Q: What does r2SCAN give for Zr2CuGa2 (space group C2/m, no. 12)?
A: The Zr 4d PDOS per atom integrated over occupied states is 3.0, the normalized first moment of the occupied Zr 4d projected density of states about EF is -1.67 eV, the Cu 3d PDOS per atom integrated over occupied states is 9.6, the normalized first moment of the occupied Cu 3d projected density of states about EF is -3.45 eV, the Ga 4s PDOS per atom integrated over occupied states is 1.1 and the normalized first moment of the occupied Ga 4s projected density of states about EF is -6.73 eV.

Task: estimate the r2SCAN result for HoTaO4 (space group P2/c, no. 13).
Answer: Ho 5d PDOS per atom integrated over occupied states 1.1, DOS-weighted average of E − E_VBM over occupied Ho 5d states -2.88 eV, Ta 5d PDOS per atom integrated over occupied states 2.3, DOS-weighted average of E − E_VBM over occupied Ta 5d states -3.53 eV, O 2p PDOS per atom integrated over occupied states 4.9 and DOS-weighted average of E − E_VBM over occupied O 2p states -2.18 eV

Task: estimate the r2SCAN result for La3Ni7Au2 (space group R-3m, no. 166).
Answer: wavelength at the reflectance minimum 400 nm and reflectivity at the dip wavelength 51 %

Q: What does r²SCAN+rVV10 give for Cu2HgGeTe2Se2 (space group Fmm2, no. 42)?
A: The plasma energy ħω_p is 0.58 eV, the square root of the mean-square Fermi velocity is 3.11 ×10⁵ m/s, the ρλ is 564 ×10⁻¹⁶ Ω m², the smallest principal plasma frequency is 0.48 eV, the Drude plasma energy (maximum over directions) is 0.63 eV and the best-axis ρλ is 435 ×10⁻¹⁶ Ω m².

Task: estimate the r2SCAN result for KCeVO5 (space group C2/c, no. 15).
Answer: K 3p PDOS per atom integrated over occupied states 6.0, DOS-weighted average of E − E_VBM over occupied K 3p states -11.19 eV, Ce 5d PDOS per atom integrated over occupied states 1.4, DOS-weighted average of E − E_VBM over occupied Ce 5d states -2.60 eV, Ce 4f PDOS per atom integrated over occupied states 0.9 and DOS-weighted average of E − E_VBM over occupied Ce 4f states -1.13 eV

Task: estimate the r2SCAN result for C28H26N4O6 (space group P-1, no. 2).
Answer: r²SCAN bandgap excluding SOC 2.56 eV

Q: What does r2SCAN give for Y3Cu4Au2 (space group C2/m)?
A: The width of the energy range where the principal components of Re ε differ in sign is 0.00 eV and the absorptive part ε2 of the interband dielectric function averaged from 800 to 2500 nm is 42.

Task: estimate the r2SCAN result for CePaN2Te (space group I4mm).
Answer: width of the fully spin-polarized energy window below the VBM 1.31 eV and spin splitting between the conduction band edges 0.10 eV